At the PBEsol level, the band of the Si-O stretch of O bonded to Hf and Si (mixed with the Hf-O stretch of O bonded to Hf and Si; one mode per cell) at the reacting site before the step O-HfCl3* + HCOOH → O-HfCl2(O2CH)* + HCl (earlier: HfCl4 binds at O-H and loses Cl as HCl) on low-cristobalite SiO2(101) (single-silanol coverage: 4.9 nm⁻²) (cell area 1.6 nm²) shows an average interatomic distance in the bonds that stretch of 1.629 Å.
According to r2SCAN+rVV10, an adsorbed titanium cluster of 5 atoms on clean GaN(10-10) (without surface reaction) (remark: this method missed its lab check; rests on an intact structure that is metastable against reacting with the surface) has a heaped or upright form energy, taken relative to the flat-lying form of 0.48 eV.
According to r2SCAN+rVV10 + harmonic transition-state theory on rescaled r2SCAN geometries and vibrations, B hopping between interstitial positions in AlTi2N in P63/mmc, #194 (fastest diffusion direction, in the (001) plane, p(B2H6) = p(H2) = 1 bar, assuming a dilute solution and no compound formation) (remark: not checked against measurements) has a log10 permeability in atoms/(m·s) at 100 °C of 3.2.
According to rev-vdW-DF2, HCOOH* dissociation into HCO* and OH* on Ru(0001) with 5.9 preadsorbed CH3 per nm² (surface cell area 1.02 nm²) (remark: not checked against measurements; an adsorbed state may be short-lived) has an energy change of the surface reaction, each species adsorbed on its own of -0.40 eV.